Calculated properties

According to DFT-r2SCAN, a neutral O vacancy in sinhalite (MgAlBO4) has a vacancy-induced change in total magnetic moment of 0.00 μ_B.

According to DFT-r2SCAN, a neutral N vacancy in hexagonal ScTaN2 (space group P63/mmc, #194) has a vacancy-induced change in total magnetic moment of 0.00 μ_B.

According to DFT-r2SCAN, a neutral Ni vacancy in monoclinic Ni4Sn3 (space group Pm, #6) has a vacancy-induced change in total magnetic moment of 0.00 μ_B.

According to DFT-r2SCAN, a neutral C vacancy in hexagonal Ti2V2GaC3 (space group P63/mmc, #194) has a vacancy-induced change in total magnetic moment of 0.00 μ_B.

According to r2SCAN+rVV10, a neutral Bi vacancy in La4Au2Bi (space group I-42d) has a vacancy-induced change in total magnetic moment of 0.00 μ_B.

At the DFT-r2SCAN level, a neutral O vacancy in monoclinic BiIrO4 (space group P21/c, #14) shows a vacancy-induced change in total magnetic moment of 1.18 μ_B.

According to r2SCAN+rVV10, a neutral O vacancy in rhombohedral Ca3Y3ScAl6Sn3O24 (space group R-3c, #167) has a vacancy-induced change in total magnetic moment of 0.00 μ_B.

According to r2SCAN+U, a neutral Ni vacancy in monoclinic Na4Ni5Nb2O12 (space group P2, #3) has a vacancy-induced change in total magnetic moment of 0.00 μ_B.

At the DFT-r2SCAN level, a neutral In vacancy in trigonal Mn2Sc3In2Ti4N8 (space group P-3m1, #164) shows a vacancy-induced change in total magnetic moment of 0.38 μ_B.

According to HSE06+D3, a neutral Te vacancy in monoclinic Cs2SnTe3 (space group C2/m, #12) has a vacancy-induced change in total magnetic moment of 0.00 μ_B.

At the r2SCAN+rVV10 level, a neutral Te vacancy in hexagonal Sr3CuSbTe2 (space group P63/mmc, #194) shows a vacancy-induced change in total magnetic moment of 0.00 μ_B.

According to DFT-r2SCAN, a neutral Bi vacancy in NaBiS2 (space group R-3m) has a vacancy-induced change in total magnetic moment of 1 μ_B.